HSE06 predicts that the anti-Ruddlesden–Popper Ba4As2O(101) surface (Ba termination above As, from the bulk band edges) has an electron affinity (EA) of 1.18 eV.